When an O atom (bonded to 2 In and 1 Ga; 2.72 Å from the defect) at an O vacancy (charge 0; the missing O was bonded to 1 Ga and 2 Zn; nearest metals Ga at 1.4 Å, Zn at 1.8 Å, Zn at 1.9 Å, Ga at 2.9 Å and Ga at 3.0 Å) in a-InGaZnO4 obtained at a quenching rate of 3 K ps⁻¹ is calculated with LAK on r2SCAN geometries (remark: such values missed their lab check; a learned potential made the glass), the quadrupole coupling C_Q of ¹⁷O is 3.96 MHz. When an O atom (bonded to 2 In and 1 Ga; 3.47 Å from the defect) at interstitial H (charge -1; as a hydroxyl; nearest metals In at 2.6 Å, In at 2.7 Å, In at 2.9 Å, In at 2.9 Å and Ga at 3.2 Å) in amorphous In-Ga-Zn oxide (In:Ga:Zn = 3:2:1) is calculated with HSE06 on r2SCAN geometries (remark: such values missed their lab check; a learned potential made the glass; it may ionize in a larger cell; metals trap two of the electrons, and in HSE06 such forms are almost never as stable as charge +1; the sign means little, as η is near 1), the quadrupole coupling C_Q of ¹⁷O is 4.92 MHz. When an O atom (bonded to 4 In; to 3 In without the defect; 3.36 Å from the defect) at interstitial H (charge -1; as a hydroxyl; nearest metals In at 2.2 Å, In at 2.4 Å, In at 2.5 Å, In at 3.0 Å and In at 3.4 Å) in a-In2O3 is calculated with LAK on r2SCAN geometries (remark: such values missed their lab check; a learned potential made the glass; it may ionize in a larger cell; metals trap two of the electrons, and in HSE06 such forms are almost never as stable as charge +1; the sign means little, as η is near 1), the quadrupole coupling C_Q of ¹⁷O is 1.80 MHz. When an O atom (bonded to 3 Ga; 3.55 Å from the defect) at interstitial H (charge +1; as a hydroxyl; nearest metals Ga at 2.4 Å, Ga at 2.5 Å, In at 2.7 Å, Ga at 2.8 Å and Ga at 3.0 Å) in In-Ga-O in the amorphous phase (In:Ga at. ratio 1:5) is calculated with HSE06 on r2SCAN geometries (remark: such values missed their lab check; a learned potential made the glass), the quadrupole coupling C_Q of ¹⁷O is 5.06 MHz. We ran r2SCAN meta-GGA on an O atom (bonded to 3 Ga; 2.40 Å from the defect) at an O vacancy holding one H (charge +1; as H on metal; the missing O was bonded to 2 In and 1 Ga; nearest metals Ga at 1.8 Å, In at 2.1 Å, In at 2.2 Å, Ga at 3.1 Å and Ga at 3.2 Å) in amorphous 1:3:2 indium-gallium-zinc oxide (remark: such values missed their lab check; a learned potential made the glass) and found that its quadrupole coupling C_Q of ¹⁷O is 4.16 MHz and its field-gradient asymmetry η is 0.32. We ran r2SCAN meta-GGA on an O atom (bonded to 2 In and 2 Zn; 2.75 Å from the defect) at interstitial H (charge -1; as a hydroxyl; nearest metals In at 2.6 Å, In at 2.7 Å, In at 2.7 Å, Zn at 2.8 Å and Ga at 2.9 Å) in amorphous 5:1:6 indium-gallium-zinc oxide (remark: such values missed their lab check; a learned potential made the glass; metals trap two of the electrons, and in HSE06 such forms are almost never as stable as charge +1; includes a lasting rearrangement of the glass) and found that its quadrupole coupling C_Q of ¹⁷O is 1.85 MHz and its field-gradient asymmetry η is 0.77. When an O atom (bonded to 1 Ga and 3 Zn; 3.65 Å from the defect) at an O vacancy holding one H (charge -1; as H on metal; the missing O was bonded to 2 In and 1 Ga; nearest metals Ga at 1.8 Å, In at 2.2 Å, In at 2.4 Å, Ga at 3.4 Å and Zn at 3.5 Å) in amorphous 3:1:2 indium-gallium-zinc oxide is calculated with r2SCAN meta-GGA (remark: such values missed their lab check; a learned potential made the glass; it may ionize in a larger cell; metals trap two of the electrons, and in HSE06 such forms are almost never as stable as charge +1), the quadrupole coupling C_Q of ¹⁷O is 0.76 MHz and the field-gradient asymmetry η is 0.83. When an O atom (bonded to 2 In and 2 Zn; 3.78 Å from the defect) at an O vacancy holding two H (charge +2; as one H on metal and a hydroxyl; the missing O was bonded to 1 In, 2 Ga and 1 Zn; nearest metals Zn at 1.8 Å, In at 2.0 Å, Ga at 2.4 Å, Ga at 2.8 Å and Ga at 3.2 Å) in amorphous 1:2:1 indium-gallium-zinc oxide is calculated with LAK on r2SCAN geometries (remark: such values missed their lab check; a learned potential made the glass; includes a lasting rearrangement of the glass), the quadrupole coupling C_Q of ¹⁷O is 1.45 MHz. When an O atom (bonded to 4 In at 2.14 to 2.47 Å) in amorphous In-Ga oxide (In:Ga = 3:1) (defect-free, quenched sample 2) is calculated with r2SCAN meta-GGA (remark: such values missed their lab check; a learned potential made the glass), the quadrupole coupling C_Q of ¹⁷O is -1.86 MHz and the field-gradient asymmetry η is 0.75. We ran LAK on r2SCAN geometries on an O atom (bonded to 3 Ga; 3.40 Å from the defect) at interstitial H (charge -1; as H on metal; nearest metals Ga at 1.5 Å, Ga at 2.9 Å, Ga at 2.9 Å, Ga at 3.0 Å and Ga at 3.3 Å) in a-Ga2O3 (remark: such values missed their lab check; a learned potential made the glass; usually not the lowest form at this charge) and found that its quadrupole coupling C_Q of ¹⁷O is 5.52 MHz. When an O atom (bonded to 1 In and 3 Zn; 3.79 Å from the defect) at interstitial H (charge -1; as H on metal; nearest metals Zn at 1.6 Å, Zn at 1.8 Å, Zn at 1.8 Å, Zn at 2.5 Å and Zn at 3.3 Å) in In-Zn-O in the amorphous phase (In:Zn at. ratio 1:3) is calculated with LAK on r2SCAN geometries (remark: such values missed their lab check; a learned potential made the glass; usually not the lowest form at this charge), the quadrupole coupling C_Q of ¹⁷O is -2.04 MHz. We ran r2SCAN meta-GGA on an O atom (bonded to 2 In and 2 Zn; 3.85 Å from the defect) at an O vacancy (charge 0; the missing O was bonded to 2 In and 2 Ga; nearest metals Ga at 1.5 Å, Ga at 1.9 Å, In at 2.4 Å, In at 2.5 Å and Zn at 3.5 Å) in amorphous In-Ga-Zn oxide (In:Ga:Zn = 4:2:3) (remark: such values missed their lab check; a learned potential made the glass; it may ionize in a larger cell) and found that its quadrupole coupling C_Q of ¹⁷O is -2.05 MHz and its field-gradient asymmetry η is 0.55. When an O atom (bonded to 2 In, 1 Ga and 1 Zn at 1.83 to 2.33 Å) in amorphous 10:1:1 indium-gallium-zinc oxide (no defects, quench #2) is calculated with HSE06 on r2SCAN geometries (remark: such values missed their lab check; a learned potential made the glass), the quadrupole coupling C_Q of ¹⁷O is 3.61 MHz. We ran LAK on r2SCAN geometries on an O atom (bonded to 1 In and 2 Ga at 1.82 to 2.25 Å) in amorphous 2:2:1 indium-gallium-zinc oxide (no defects, quench #7) (remark: such values missed their lab check; a learned potential made the glass) and found that its quadrupole coupling C_Q of ¹⁷O is 4.16 MHz. When an O atom (bonded to 2 In and 2 Zn; 2.88 Å from the defect) at an O vacancy (charge 0; the missing O was bonded to 1 In, 1 Ga and 1 Zn; nearest metals In at 1.1 Å, Zn at 1.8 Å, Ga at 2.9 Å, Zn at 3.1 Å and Zn at 3.3 Å) in amorphous 1:1:4 indium-gallium-zinc oxide is calculated with LAK on r2SCAN geometries (remark: such values missed their lab check; a learned potential made the glass), the quadrupole coupling C_Q of ¹⁷O is 3.34 MHz. We ran LAK on r2SCAN geometries on an O atom (bonded to 3 In and 1 Ga at 1.97 to 2.29 Å) in amorphous 2:1:1 indium-gallium-zinc oxide (no defects, quench #6) (remark: such values missed their lab check; a learned potential made the glass) and found that its quadrupole coupling C_Q of ¹⁷O is -1.45 MHz. We ran LAK on r2SCAN geometries on an O atom (bonded to 2 In and 1 Ga at 1.90 to 2.10 Å) in In-Ga-O in the amorphous phase (In:Ga at. ratio 1:1) (no defects, quench #1) (remark: such values missed their lab check; a learned potential made the glass) and found that its quadrupole coupling C_Q of ¹⁷O is 4.97 MHz. We ran LAK on r2SCAN geometries on an O atom (bonded to 2 Ga and 2 Zn at 1.92 to 2.21 Å) in amorphous Ga-Zn oxide (Ga:Zn = 1:1) (defect-free, quenched sample 1) (remark: such values missed their lab check; a learned potential made the glass) and found that its quadrupole coupling C_Q of ¹⁷O is -2.57 MHz. When an O atom (bonded to 3 In and 1 Zn; 2.51 Å from the defect) at interstitial H (charge -1; as H on metal; nearest metals Zn at 1.7 Å, In at 1.8 Å, Zn at 2.7 Å, Zn at 2.8 Å and Zn at 2.8 Å) in amorphous In-Zn oxide (In:Zn = 1:1) is calculated with LAK on r2SCAN geometries (remark: such values missed their lab check; a learned potential made the glass; usually not the lowest form at this charge), the quadrupole coupling C_Q of ¹⁷O is -1.48 MHz. When an O atom (bonded to 3 In and 1 Ga at 1.84 to 2.35 Å) in amorphous 3:1:1 indium-gallium-zinc oxide (no defects, quench #2) is calculated with HSE06 on r2SCAN geometries (remark: such values missed their lab check; a learned potential made the glass; the sign means little, as η is near 1), the quadrupole coupling C_Q of ¹⁷O is 1.72 MHz. We ran LAK on r2SCAN geometries on an O atom (bonded to 3 In and 1 Zn; 2.84 Å from the defect) at an O vacancy holding one H (charge +1; as H on metal; the missing O was bonded to 3 In and 1 Zn; nearest metals Zn at 2.1 Å, In at 2.1 Å, In at 2.6 Å, In at 3.1 Å and In at 3.2 Å) in In-Zn-O in the amorphous phase (In:Zn at. ratio 1:2) (remark: such values missed their lab check; a learned potential made the glass) and found that its quadrupole coupling C_Q of ¹⁷O is -1.77 MHz. We ran r2SCAN meta-GGA on an O atom (bonded to 2 In and 1 Ga at 1.88 to 2.19 Å) in amorphous 1:1:2 indium-gallium-zinc oxide (no defects, quench #2) (remark: such values missed their lab check; a learned potential made the glass) and found that its quadrupole coupling C_Q of ¹⁷O is 4.54 MHz and its field-gradient asymmetry η is 0.62. We ran r2SCAN meta-GGA on an O atom (bonded to 1 In and 2 Ga; 3.08 Å from the defect) at an O vacancy holding one H (charge -1; as H on metal; the missing O was bonded to 2 In and 2 Ga; nearest metals Ga at 1.9 Å, Ga at 2.4 Å, In at 2.5 Å, In at 2.6 Å and In at 2.7 Å) in In-Ga-O in the amorphous phase (In:Ga at. ratio 1:2) (remark: such values missed their lab check; a learned potential made the glass; metals trap two of the electrons, and in HSE06 such forms are almost never as stable as charge +1) and found that its quadrupole coupling C_Q of ¹⁷O is 4.21 MHz and its field-gradient asymmetry η is 0.68. We ran HSE06 on r2SCAN geometries on an O atom (of a hydroxyl; neighbours Ga at 1.90 Å (which has 4 O), Zn at 2.08 Å (4 O), Zn at 2.18 Å (4 O); H at 1.005 Å; 1.01 Å from the defect) at interstitial H (charge -1; as a hydroxyl; nearest metals Ga at 2.3 Å, Zn at 2.4 Å, Zn at 2.7 Å, Zn at 2.8 Å and In at 3.0 Å) in amorphous In-Ga-Zn oxide (In:Ga:Zn = 1:3:6) (remark: such values missed their lab check; a learned potential made the glass; metals trap two of the electrons, and in HSE06 such forms are almost never as stable as charge +1) and found that its quadrupole coupling C_Q of ¹⁷O is -3.96 MHz and its field-gradient asymmetry η is 0.78. We ran HSE06 on r2SCAN geometries on an O atom (bonded to 3 In at 2.03 to 2.13 Å) in In-Zn-O in the amorphous phase (In:Zn at. ratio 2:1) (no defects, quench #1) (remark: such values missed their lab check; a learned potential made the glass) and found that its quadrupole coupling C_Q of ¹⁷O is 4.03 MHz.